Task: estimate the r²SCAN result for Eu₂(CN₂)Cl₂ (space group C2/m, monoclinic).
Answer: magnetization 1.14 T

Task: estimate the r2SCAN+rVV10 result for Sr₃SbAs (space group P2₁/c, monoclinic).
Answer: formation enthalpy -1.27 eV per atom

Q: What does r2SCAN+rVV10 give for KAuPSe₂S (space group C2/m, monoclinic)?
A: The nearest-neighbour bond length d(P–S) is 1.98 Å, the nearest-neighbour bond length d(P–Se) is 2.23 Å, the nearest-neighbour bond length d(Au–Se) is 2.41 Å and the nearest-neighbour bond length d(K–S) is 3.27 Å.

Task: estimate the r²SCAN result for Hf₃Ru₂Ag (space group P4/mmm, tetragonal).
Answer: average interband contribution to Im(ε) in the 800–2500 nm range 30